| Compound | Symmetry | System | Theory | Density of states within about 0.2 eV of the Fermi level [states/eV per atom] | Spin polarisation near the Fermi level [%] | Largest spin moment on one atom [μB] |
|---|---|---|---|---|---|---|
| tetragonal CdNiSnSe4 | I-4 | lattice fixed to that of CdZnSnSe4 | LDA | 0.729 | -59.35 | 1.026 |